First-principles data

r2SCAN+rVV10 predicts that hexagonal Pb<sub>5</sub>As<sub>3</sub>O<sub>9</sub>Cl in P6<sub>3</sub>/m has a formation energy of -1.4 eV per atom.
r²SCAN predicts that RuBeGe in Pnma has a formation energy of -0.3 eV per atom.
r2SCAN+U predicts that monoclinic FeLi<sub>2</sub>Cl<sub>5</sub> in C2/c has a formation energy of -1.5 eV per atom.
r²SCAN predicts that LiOH·H2O in Pm has a formation energy of -1.3 eV per atom. In the lab, LiOH(H2O) (C2/m) shows a formation enthalpy of -790.5 kJ/mol (298 K).